DFT results

a-InGaZnO4 (low density, 4.75 g/cc), Zn atom (with a share of the trapped electrons; neighbours O at 1.93, 2.00 and 2.00 Å; nearest metal In at 2.49 Å; 2.43 Å from the defect) at interstitial H (charge -1; as a hydroxyl; nearest metals Zn at 2.4 Å, In at 2.7 Å, In at 2.8 Å, Zn at 2.9 Å and In at 2.9 Å)
functional: HSE06 ΔSCF on r2SCAN geometries
remark: not checked against measurements; a learned potential made the glass; metals trap two of the electrons, and in HSE06 such forms are almost never as stable as charge +1; includes a lasting rearrangement of the glass; without the cell's charged background, about 0.2 eV higher per unit of positive charge
core-level Zn 2p binding-energy shift (relative to its element's mean in the defect-free film): -0.42 eV